Simulation summary

Formula	Space group	System	Theory	Remark	Electron work function [eV]
RuCo3	P-3m1	(10-10) surface, 6.7 Å film	r2SCAN	-	4.76
NNi₂Si₂Sr	I4/mmm	(100)-oriented surface, 7.6 Å film	PBEsol	-	3.59
CoNi₂Pt	P4mm	(110)-oriented surface, 7.4 Å film	PBEsol	-	5.18
BPt₂	Fddd	(010)-oriented surface, 10.7 Å film	r2SCAN+SOC	-	5.38
Mn₄NbW	P3̄m1	(101̄0)-oriented surface, 12.2 Å film	HSE06	doubtful: the cells may be in different spin or electronic states, so their differences needn't come from the stated change	4.36
FeHf₂V₃	P6₃/mmc	(101̄0)-oriented surface, 8.9 Å film	r2SCAN	-	3.61
Ni₅Si₂	Cccm	(110)-oriented surface, 10.0 Å film	r2SCAN+rVV10	-	4.88
MoRhZr₆	I4/mmm	(100)-oriented surface, 4.6 Å film	HSE06	-	3.80
RhRuTiZn	-	thin (110)-oriented layer, about 8 Å thick, with Ni for the outermost Rh	r2SCAN	-	4.47
BaGaPd	-	thin (110)-oriented layer, about 10 Å thick (on the ordered crystal's own axes)	WC	-	1.54
Mg₂Ni₂Sc₃	-	thin (110)-oriented layer, about 11 Å thick (on the ordered crystal's own axes), with Li for the outermost Mg	HSEsol	doubtful	3.38
CoNi2Ga6	P-3m1	(10-10) surface, 6.9 Å film	PBEsol	-	4.47
Ge₂HfZr	Pmc2₁	(010)-oriented surface, 16.0 Å film	rev-vdW-DF2	-	4.00
Co8Cu	I4/mmm	(001) surface, 3.5 Å film	HSE06	-	4.26
CoRh₂Ru	P4/mmm	(110)-oriented surface, 7.5 Å film	PBEsol	-	5.07
AlCaGaZn₂	I4̄m2	(100)-oriented surface, 4.1 Å film	r2SCAN	-	3.63
Mn₃Ni	I4/mmm	(100)-oriented surface, 8.7 Å film	LDA	doubtful	4.87
AlLa₂Mg	Fm3̄m	(110)-oriented surface, 10.8 Å film	HSE12s	-	3.11
MgPtCuIn	F-43m	(110) surface, 6.7 Å film	r2SCAN+SOC	-	4.31
La2AuZnSi2	P-6m2	(11-20) surface, 6.4 Å film	HSEsol	-	3.78
CoPtF6	R-3	(10-10) surface, 4.3 Å film	PBEsol	-	7.58
C₆NbTi₅	C2/m	(010)-oriented surface, 13.8 Å film	r2SCAN	-	3.79
CaHg	-	thin (110)-oriented layer, about 10 Å thick, with Zn for the outermost Hg	PBEsol+D3	-	3.13
FeHf₆Ni	I4/mmm	(100)-oriented surface, 6.7 Å film	HSE06	-	3.79
MoNi5	Cmmm	(100) surface, 7.1 Å film	PBEsol	-	4.87
Cu₂In₃Mg₃Rh	-	thin (101̄0)-oriented layer, about 13 Å thick (on the ordered crystal's own axes), with Hg for the outermost In	r2SCAN	-	4.12
CaYAuGe	F-43m	(110) surface, 7.5 Å film	HSE06	-	3.42
La2AsSe	I41/amd	(001) surface, 9.1 Å film	rev-vdW-DF2	-	3.00
AlCuGe	F4̄3m	(110)-oriented surface, 4.1 Å film	LDA	doubtful	4.69
BaCu₂Si	P6₃/mmc	(112̄0)-oriented surface, 10.3 Å film	HSE12s	-	2.82
AgBSe₂	-	V_Ag⁰ in a sheet, 32-atom cell	LDA	-	5.63
AuIrSr₄	P4/mmm	(101)-oriented surface, 12.7 Å film	LDA	-	1.51